Calculated properties

Compound, Space group, System, Functional, Remark, Result
hexagonal ordered Ba0.5Ca0.5As, "P-6m2, #187", +1% uniaxial strain along [1-100], PET-OMat-S+D3(BJ) (machine-learned potential), -, "energy relative to the unstrained cell 0.363 meV/atom; uniaxial stress, positive in tension 0.402 GPa"
CuAu-ordered CuAlSe2, "P-4m2, #115", +0.8% uniaxial strain along [110], LDA, -, "energy relative to the unstrained cell 0.163 meV/atom; uniaxial stress, positive in tension 0.301 GPa"
rhombohedral MgCN2, "R-3m, #166", +1% biaxial strain in the (11-20) plane, mBEEF, -, "energy relative to the unstrained cell 1.399 meV/atom; mean in-plane stress, positive in tension 2.935 GPa"
Ge5Si3, Cm, -1% biaxial strain in the (010) plane, PET-OMat-S (machine-learned potential), -, "energy relative to the unstrained cell 2.314 meV/atom; mean in-plane stress, positive in tension -1.667 GPa"
cuprite (Cu2O), -, +3% shear strain between [110] and [001], PBEsol, -, energy relative to the unstrained cell 0.151 meV/atom; shear stress 0.132 GPa
BeZnS2, P-4m2, +1.5% biaxial strain in the (001) plane, PBEsol, -, "energy relative to the unstrained cell 2.493 meV/atom; mean in-plane stress, positive in tension 1.778 GPa"
orthorhombic HfSnO4, "Cmmm, #65", "-2.25% biaxial strain in the (100) plane, other dimensions held", r2SCAN, -, "energy relative to the unstrained cell 25.98 meV/atom; mean in-plane stress, positive in tension -15.41 GPa"
rhombohedral H3SBr, "R3m, #160", -3% uniaxial strain along [1-100], r2SCAN+D3(BJ), doubtful: it relaxed to a cell whose proportions differ from the given one's by over 8%, "energy relative to the unstrained cell 1.001 meV/atom; uniaxial stress, positive in tension -0.683 GPa"
tetragonal HfS, "I4_1md, #109", -3% biaxial strain in the (001) plane, r2SCAN, -, "energy relative to the unstrained cell 33.45 meV/atom; mean in-plane stress, positive in tension -10.85 GPa"
tetragonal ordered InP0.8Sb0.2, "I-4m2, #119", "-3% biaxial strain in the (001) plane, other dimensions held", GFN1-xTB (tight binding), -, "energy relative to the unstrained cell 23.56 meV/atom; mean in-plane stress, positive in tension -4.817 GPa"
delafossite AgGaO2, "R-3m, #166", +1.5% shear strain between [11-20] and [0001], PET-OMAD-S+D3(BJ) (machine-learned potential), -, energy relative to the unstrained cell 0.093 meV/atom; shear stress 0.167 GPa
orthorhombic ordered Sn0.125Ge0.25Si0.625, "Pmm2, #25", -2.4% biaxial strain in the (100) plane, PBEsol, -, "energy relative to the unstrained cell 13.60 meV/atom; mean in-plane stress, positive in tension -3.969 GPa"
monoclinic LuSbI6, "C2, #5", +2% biaxial strain in the (001) plane, SevenNet-0+D3(BJ) (machine-learned potential), -, "energy relative to the unstrained cell 2.533 meV/atom; mean in-plane stress, positive in tension 0.481 GPa"
tetragonal CaMg2H6, "P4/mmm, #123", +2.4% biaxial strain in the (110) plane, PBEsol, -, "energy relative to the unstrained cell 4.273 meV/atom; mean in-plane stress, positive in tension 2.378 GPa"
tetragonal HfZrN2O, "I4mm, #107", +0.5% uniaxial strain along [110], PBEsol, -, "energy relative to the unstrained cell 0.316 meV/atom; uniaxial stress, positive in tension 1.146 GPa"
scheelite-type ScVO4, I41/a, -1.5% biaxial strain in the (001) plane, MS-B86bl, -, "energy relative to the unstrained cell 5.763 meV/atom; mean in-plane stress, positive in tension -5.313 GPa"
hexagonal Mg3BN3, "P6_3/mmc, #194", +0.5% biaxial strain in the (11-20) plane, PET-OMat-S (machine-learned potential), -, "energy relative to the unstrained cell 0.339 meV/atom; mean in-plane stress, positive in tension 0.864 GPa"
tetragonal perovskite PbTiO3, -, +2% biaxial strain in the (110) plane, PET-MAD-S 1.6+D3(BJ) (machine-learned potential), doubtful: it relaxed to a cell whose proportions differ from the given one's by over 8%, "energy relative to the unstrained cell 5.841 meV/atom; mean in-plane stress, positive in tension 3.600 GPa"
tetragonal PbSe2, "I4/mcm, #140", -0.75% biaxial strain in the (001) plane, PET-MAD-S 1.6 (machine-learned potential), -, "energy relative to the unstrained cell 0.878 meV/atom; mean in-plane stress, positive in tension -0.673 GPa"
trigonal SnGeSi, "P-3m1, #164", "+4.5% biaxial strain in the (0001) plane, other dimensions held", PET-OMAD-S (machine-learned potential), -, "energy relative to the unstrained cell 40.42 meV/atom; mean in-plane stress, positive in tension 5.118 GPa"
hafnon (HfSiO4), -, +1% biaxial strain in the (110) plane, PBEsol, -, "energy relative to the unstrained cell 2.227 meV/atom; mean in-plane stress, positive in tension 3.291 GPa"
monoclinic SrLi2GeS2Se2, "C2, #5", "+2% biaxial strain in the (001) plane, other dimensions held", r2SCAN, -, "energy relative to the unstrained cell 5.540 meV/atom; mean in-plane stress, positive in tension 1.870 GPa"
trigonal Al2BPAs2, "P3m1, #156", +1% biaxial strain in the (0001) plane, PBEsol, -, "energy relative to the unstrained cell 1.911 meV/atom; mean in-plane stress, positive in tension 1.619 GPa"
rhombohedral Pb3SnSe4, "R-3m, #166", -3% biaxial strain in the (0001) plane, CHGNet 0.3.0 (machine-learned potential), -, "energy relative to the unstrained cell 2.861 meV/atom; mean in-plane stress, positive in tension -0.491 GPa"